Formula & Symmetry & Theory & Result \\
\hline
CsK2Mg2F7 & I4/mmm & r2SCAN shifted to the HSE06 gap & optical absorption edge at 1 μm⁻¹ (direct transitions only) 8.88 eV; calculated optical absorption onset relative to E_g 0.22 eV; optical absorption edge at 10 μm⁻¹ (direct transitions only) 10.09 eV; α_direct at λ = 589 nm 0.00 per μm; ideal PCE at 0.5 μm absorber thickness (direct transitions only) 0.0 % \\
Na2LiBiCl6 & R3 & r2SCAN+rVV10 & CBM effective mass 2.60 m0 \\
TlHfPS5 & P-1 & r2SCAN+rVV10 & electric field gradient (EFG) V_zz at phosphorus nuclei -2.93 ×10²¹ V/m²; asymmetry parameter η of the P EFG tensor 0.72 \\
TiMnRuIr & F-43m & DFT-r2SCAN & net magnetic moment μ 0.0 μB per atom \\
Y5Ag4Au & P4/mmm & DFT-r2SCAN & n(Y 4d) per atom summed over filled states 2.1; occupied Y 4d band center relative to the Fermi level -2.04 eV; n(Ag 4d) per atom summed over filled states 9.7; occupied Ag 4d band center relative to the Fermi level -5.22 eV; n(Au 5d) per atom summed over filled states 9.6; occupied Au 5d band center relative to the Fermi level -5.07 eV \\
Ca3PdSn3Bi2 & P-62m & r2SCAN+rVV10 & electric field gradient (EFG) V_zz at calcium nuclei 0.33 ×10²¹ V/m²; asymmetry parameter η of the Ca EFG tensor 0.54; modulus of the calcium nuclear quadrupole coupling e²Qq/h 0.322 MHz; highest-frequency Ca NQR line 0.067 MHz; electric field gradient (EFG) V_zz at palladium nuclei -1.46 ×10²¹ V/m²; asymmetry parameter η of the Pd EFG tensor 0.00 \\
Na2Bi2US6 & C2/m & r2SCAN+rVV10 & CBM effective mass 15.00 m0 \\
La3Au4Ge2 & C2/m & DFT-r2SCAN & 5d-projected local density of states at the Fermi level per eV per lanthanum atom 0.35; 4f-projected local density of states at the Fermi level per eV per lanthanum atom 0.054; 5d-projected local density of states at the Fermi level per eV per gold atom 0.030; 4s-projected local density of states at the Fermi level per eV per germanium atom 0.010; 4p-projected local density of states at the Fermi level per eV per germanium atom 0.17 \\